First-principles data

r²SCAN+rVV10 run on amorphous SiO2 surface bearing 4.1 OH groups per nm², reaction O-H* + O-Sn(NMe2)3* → (O)2Sn(NMe2)2* + HNMe2 (later ligand exchange; following O-H* + Sn(NMe2)4 → O-Sn(NMe2)3* + HNMe2; the grafted Sn is bonded to one O of the surface), 1.45 nm² supercell (remark: one patch of a glass that a learned potential made) finished: q_Bader of the reacting O atom at the TS = -1.54 e, q_Bader of the reacting H atom at the TS = 0.55 e, q_Bader of the reacting Sn atom at the TS = 2.24 e, q_Bader of the reacting N atom at the TS = -1.20 e
RPBE run on hcp Co (space group P63/mmc), Nb on Co's site next to a vacancy of Co, in the lowest form on its migration path finished: on-site magnetic moment of the solute = -0.6 μB, change in total magnetic moment due to the defect = -5.5 μB
r²SCAN+rVV10 run on ZrO2 in the polar orthorhombic Pca2_1 structure with Y replacing 3.12% and Sc replacing 3.12% of the cations, charge-balanced by vacancies on 1.56% of the O sites, no applied stress, one quasirandom Zr30YScO63 supercell, single-domain homogeneous reversal by way of the T phase (P4_2/nmc) (remark: not checked against measurements) finished: transition-state energy for polarization switching, relative to the initial polar state = 31.2 meV per formula unit, energy of the switched state referenced to the as-built state, dopants staying on the same sites = 7.8 meV per formula unit, ferroelectric polarization Ps along c, half of the total reversal 2P_s = 49.2 μC cm⁻²
ωB97M-V//ωB97X-D3(BJ) run on O-loss channel forming NbH3⁻ in DEA to gaseous Nb(O)H3 (remark: not checked against measurements; unsure, as CCSD(T) disagrees) finished: thermodynamic energy threshold E_thr at 0 K = 6.44 eV
r²SCAN+rVV10 run on N-on-O substitutional defect at a head-to-tail 90° domain wall parallel to (011) in polar o-phase (Pca21) HfO2, a twin that exchanges b and c, by the operation (a,c,b), charge -1, defect at (0.25, 0.75, 0.25) of the non-polar parent's cell, O site 3-fold in one domain and 4-fold in the other, one defect per 74 Å² of wall, wall moving with oxygen staying in its cation tetrahedron (remark: not checked against measurements; the periodic cell distorts the wall's potential step; the wall slides freely from some places; uncorrected for its images' field, which can attract the wall) finished: maximum cumulative energy rise as the domain wall passes the defect, easier direction = 0.147 eV, Ea for domain-wall motion past the defect (overall, hard direction) = 0.568 eV
transition-state theory on HSE06-D3(BJ)//r²SCAN+rVV10 run on Si(100)-(2×1):H with one H per dimer atom, reaction Si-H* + SiCl4 → Si-SiCl3* + HCl, in-plane cell area 1.18 nm², pressure of the gas 10 Pa (remark: r2SCAN+rVV10 missed its lab check on sticking probabilities; an upper limit; other bonds change too; with estimated vibrations) finished: log10 of the rate constant from the adsorbed state in s⁻¹ at 250 °C = -6.5
r2SCAN meta-GGA run on melt-quenched amorphous InGaZnO4 (quench rate 3 K/ps), O atom (bonded to 1 In, 1 Ga and 1 Zn; 3.08 Å from the defect) at an O vacancy holding one H (charge -1; as H on metal; the missing O was bonded to 1 In, 1 Ga and 2 Zn; nearest metals Ga at 1.2 Å, Ga at 1.7 Å, Ga at 2.8 Å, Zn at 3.0 Å and In at 3.3 Å) (remark: such values missed their lab check; a learned potential made the glass; it may ionize in a larger cell; metals trap two of the electrons, and in HSE06 such forms are almost never as stable as charge +1) finished: ¹⁷O NMR quadrupolar coupling parameter C_Q = 5.29 MHz, quadrupolar asymmetry parameter ηQ = 0.47
r2SCAN meta-GGA run on Li and Sc co-doped wurtzite ZnO (16.7% and 16.7% of cation sites, respectively), zero stress, one Zn32Li8Sc8O48 special quasirandom structure (SQS), single-domain (remark: the same calculation in r2SCAN+rVV10 missed its lab check) finished: d33 piezoelectric coefficient = 43.2 pm/V, d31 piezoelectric coefficient = -16.4 pm/V, d15 piezoelectric coefficient = -9.1 pm/V, d33,f with in-plane substrate clamping, along c = 18.59 pm/V
r²SCAN-D4//ωB97X-D3(BJ) run on gaseous NHMe, name: methylaminyl radical (remark: this method's mean absolute error is over its lab check's limit) finished: adiabatic electron affinity (AEA) = 0.25 eV
ωB97M-V with measured sublimation enthalpies run on gas-to-solid reaction forming one Mo(s) from MoOCl4(g) and 1/2 CH3CH(CH3)OH(g), with 3/2 CO(g) and 4 HCl(g) as by-products (remark: this method missed its lab check) finished: ΔH_rxn(298 K) = 1.04 eV
B2GP-PLYP-D3(BJ)//ωB97X-D3(BJ) run on dissociative electron capture by gaseous V(NH2)2 to form the V(NH2)⁻ anion and neutral NH2 (remark: not checked against measurements) finished: thermodynamic energy threshold E_thr at 0 K = 3.19 eV
PBE0-D3(BJ) run on gas-phase reaction Y(NMe2)3 + NH3 → Y(NH2)(NMe2)2 + HNMe2 (remark: not checked against measurements) finished: reaction enthalpy at 298 K = -1.8 kJ/mol, entropy change of the reaction at 298 K and 1 bar = 23 J/(mol K)
ωB97M-V//ωB97X-D3(BJ) run on TiCl4 + N2H4 → Ti(NH2NH)Cl3 + HCl (gas-phase protonolysis) (remark: this method missed its lab check on transition metals' reaction enthalpies) finished: enthalpy of reaction at 298 K = -4.0 kJ/mol, reaction Gibbs free energy (T = 100 °C, p = 1 bar) = -2.6 kJ/mol, reaction Gibbs free energy (T = 200 °C, p = 1 bar) = -2.4 kJ/mol, reaction Gibbs free energy (T = 300 °C, p = 1 bar) = -2.5 kJ/mol, reaction Gibbs free energy (T = 400 °C, p = 1 bar) = -2.8 kJ/mol
HSE06 on r²SCAN geometries run on amorphous 1:1:4 indium-gallium-zinc oxide, Zn atom (bonded to 4 O; to 5 O without the defect; 2.59 Å from the defect) at interstitial H (charge -1; as a hydroxyl; nearest metals Zn at 2.4 Å, Zn at 2.6 Å, Zn at 2.6 Å, Ga at 2.7 Å and In at 2.7 Å) (remark: such values missed their lab check; a learned potential made the glass; the structure isn't a minimum in HSE06; it may ionize in a larger cell; metals trap two of the electrons, and in HSE06 such forms are almost never as stable as charge +1) finished: ⁶⁷Zn C_Q = 28.7 MHz
r²SCAN+rVV10 run on O-covered Cu(111) at a coverage of 13.7 O atoms/nm², starting from the clean surface, 0.66 nm² supercell (remark: a rebuilt layer, which a real surface needn't reach; from a provisional projection) finished: average ICOHP of the intact Cu–Cu back bonds before surface modification, for a lifted surface Cu that binds 2 added O = -0.92 eV, bond-averaged ICOHP of the back bonds to Cu left intact by the modification (modified surface, outwardly displaced surface Cu bound to 2 added O) = -0.36 eV
PBEsol + Boltzmann transport with a constant mean free path run on orthorhombic CMo2 (space group #60), geometry optimized at the r²SCAN level, axis convention a < c < b (remark: not checked against measurements) finished: Δρ⊥/ρ0 (orbital, averaged over three axes, Bλ = 100 T·nm) = 3.1 %, Δρ⊥/ρ0 (orbital, averaged over three axes, Bλ = 1000 T·nm) = 62 %, longitudinal orbital MR ratio [ρ(B) − ρ(0)]/ρ(0) at Bℓ = 100 T nm, three-axis mean = 1.6 %, longitudinal orbital MR ratio [ρ(B) − ρ(0)]/ρ(0) at Bℓ = 1000 T nm, three-axis mean = 27 %
transition-state theory on r²SCAN+rVV10 run on clean TiN(100) surface, bis(ethylcyclopentadienyl)ruthenium adsorbed on a full inhibitor layer of HCOOH (bound by HCOOH → CHO2* + ½ H2; 5.6 per nm²), surface cell area 1.78 nm² (remark: not checked against measurements; with estimated vibrations) finished: activation energy for molecular desorption from the Arrhenius equation at 250 °C = 0.73 eV, base-10 logarithm of the Arrhenius A factor for non-dissociative desorption in s⁻¹ at 250 °C = 18.2, log10 of the rate constant for non-dissociative desorption in s⁻¹ at 150 °C = 9.5, log10 of the rate constant for non-dissociative desorption in s⁻¹ at 250 °C = 11.2, log10 of the rate constant for non-dissociative desorption in s⁻¹ at 350 °C = 12.3
transition-state theory on r²SCAN+rVV10 run on otherwise hydrogen-terminated silicon (001)-(2×1) with one carbon atom in the nearest equivalent top site not bonded to the reaction site, reaction Si2H6(g) → SiH3* + SiH3* (dissociative adsorption) at the two atoms of one dimer (bare Si and bare Si), 2.36 nm² supercell (remark: this method missed its lab check on barriers) finished: log10 k (s⁻¹) for barrier crossing from the adsorbed state, 800 °C = 10.3, log10 k (s⁻¹) for barrier crossing from the adsorbed state, 1000 °C = 10.6
CCSD(T)//ωB97X-D3(BJ) run on dissociative electron ionisation of an isolated TeHI molecule into TeH⁺, atomic iodine and 2 outgoing electrons (remark: not checked against measurements) finished: thermodynamic energy threshold E_thr at 0 K = 10.51 eV
r2SCAN meta-GGA run on monoclinic HfO2, (H_i + Nb_Hf) complex, charge +1, C1 symmetry, local vibrational mode: the 2nd highest of 2, a bend or wag of H across its bond to O finished: harmonic frequency ω = 966 cm⁻¹, harmonic wavenumber after ¹⁶O → ¹⁸O isotopic substitution of one oxygen atom 0.98 Å from the defect's hydrogen = 964 cm⁻¹
CCSD(T)//PBE0-D3(BJ) run on gas-phase reaction Ti(NMe2)2(OiPr)2 → Ti(NMe2)(OiPr)2 + NMe2 (remark: not checked against measurements) finished: BDE at 298 K = 320.6 kJ/mol
r²SCAN-D4/SMD//B3LYP-D4 run on the aqueous reaction H2O2 + Y(OH)2(OY(OH)2(H2O))(H2O) → Y(OH)2(OOH)(H2O) + Y(OH)3(H2O), undissociated molecules at 1 mol/L in pure water, no explicit solvent (remark: checked against only a few measurements) finished: reaction free energy at 25 °C = 26.4 kJ/mol
ωB97X-D3(BJ) run on gaseous SrBr2, name: strontium dibromide finished: Sr–Br distance (center to ligand) = 2.744 Å, Br–Sr–Br interatomic angle = 164 deg
harmonic transition-state theory on rev-vdW-DF2 run on breakdown of Ru(OH)F4 already adsorbed on ruthenium (0001) into RuF4* and OH* (remark: this method missed its lab check on barriers) finished: log10(kf/s⁻¹) at 200 °C = 9.3, log10(kf/s⁻¹) at 300 °C = 10.0, log10(kf/s⁻¹) at 400 °C = 10.4, log₁₀(k_−1/s⁻¹), reverse step, per site with θ = 1 for each reacting adsorbate, T = 300 °C = 7.5
PBE0-D3(BJ)//ωB97X-D3(BJ) run on dipolar dissociation (DD) channel e⁻ + SbH3 → H⁻ + [SbH2]⁺ + e⁻ (gas phase) (remark: not checked against measurements) finished: thermodynamic energy threshold E_thr at 0 K = 10.86 eV
scalar-relativistic MP2 run on free pair of neutral sulfur and mercury atoms, collision treated classically, repulsive wall only, lowest state found, as a function of relative translational energy (remark: not checked against measurements; less sure, as one determinant describes the pair poorly) finished: diffusion cross-section Q⁽¹⁾ at E = 1000 eV = 1.44 Å²
rev-vdW-DF2 run on adsorbed HfCl4 on clean TaC(100), not dissociated, surface concentration 0.78E14 cm-2 (remark: the same calculation in r2SCAN+rVV10 missed its lab check) finished: ΔE_ads (negative means binding) = -3.64 eV
r2SCAN meta-GGA run on the hcp Ru(0001) / Al-terminated Cmmm Al2Ti(001) junction, listed from the bottom up, matched at 15:4 surface cells, strained by up to 1.8%, each crystal's close-packed rows turned from the last one's by 13° (remark: this method missed its lab check; an idealized interface) finished: work of adhesion between the lower Ru and the upper Al2Ti = 4.05 J m-2
r²SCAN+rVV10 run on vanadium on Hf's site beside a vacancy of S in free-standing monolayer 1T-HfS2 (remark: not checked against measurements) finished: binding energy (isolated defects minus complex) for neutral defects = 1.98 eV
r2SCAN meta-GGA run on amorphous 3:1:1 indium-gallium-zinc oxide, 10 O atoms (those within 4 Å of the defect) at interstitial H (charge -1; as H on metal; nearest metals In at 1.9 Å, In at 2.0 Å, In at 2.7 Å, Zn at 2.9 Å and In at 3.2 Å) (remark: not checked against measurements; a learned potential made the glass; usually not the lowest form at this charge; includes a lasting rearrangement of the glass; without the cell's charged background, about 0.2 eV higher per unit of positive charge) finished: initial-state contribution to the mean oxygen 1s binding-energy shift from the same atoms in the absence of the defect = -0.18 eV
CCSD(T)//ωB97X-D3(BJ) run on dissociative electron ionisation of an isolated TaHCl3 molecule into TaHCl2⁺, atomic chlorine and 2 outgoing electrons (remark: not checked against measurements) finished: thermodynamic energy threshold E_thr at 0 K = 12.38 eV
rev-vdW-DF2 run on Rh(Me-amd)(CO)2 adsorbed on Al/Rh-terminated RhAl(110), Me-amd: N,N'-dimethylacetamidinate finished: shortest Rh–Al bond length between adsorbate and surface = 2.39 Å, nearest-neighbour distance from adsorbate Rh to surface Rh = 2.80 Å, shortest N–Al bond length between adsorbate and surface = 2.02 Å, shortest N–Rh bond length between adsorbate and surface = 2.17 Å, shortest C–Rh bond length between adsorbate and surface = 1.98 Å, length of the longest C-N bond within the adsorbed species = 1.49 Å